First-principles data

Within SevenNet-0 (machine-learned potential), Li2Be2CS [P4mm] is found to have a formation energy from the elements of -0.5 eV atom⁻¹.
Within DFT (PBEsol), triclinic ordered Sn0.5Si0.25Ge0.25Se2 [P-1, triclinic] (under 2 GPa pressure) is found to have a volume per atom of 23 Å3/atom.
orthorhombic ordered Hf0.25Ti0.75O2 [C222, orthorhombic] was studied in DFT (PBEsol), where its formation energy from the elements equals -3.2 eV atom⁻¹.
tetragonal CSi5 [I-4m2, tetragonal] was studied in DFT (PBEsol) (remark: without LO-TO splitting), where its highest Γ-point phonon frequency equals 587 cm⁻¹.
Within DFT (PBEsol), orthorhombic BaO6PbZr2 [Pmm2, orthorhombic] is found to have a computed band gap of 3.4 eV.
Pd2Si [I4/mmm] was studied in PET-OMat-S (machine-learned potential) (remark: doubtful), where its bulk elastic modulus equals 156 GPa.
GaN (gallium(III) nitride) (ε_biax = +3% in the (0001) plane, all other strains zero) was studied in DFT (PBEsol), where its directional harmonic mean hole mass ⟨1/mh*⟩⁻¹ equals 0.293 m₀, its strain-induced change in total energy equals 28.97 meV atom⁻¹ and its average in-plane stress (tensile positive) equals 12.73 GPa. Experiment gives unstrained GaN (wurtzite, P63mc) a hole mass of 0.8 m_e (approximate).
tetragonal Ga2Li2Sr [I4/mmm, tetragonal] was studied in DFT (PBEsol), where its unit-cell parameter a equals 4.795 Å, its lattice constant c equals 9.286 Å, its mass density equals 3.748 g/cc, its mean NN distance equals 2.690 Å and its maximum distance from Ga to its first-shell neighbors equals 2.645 Å.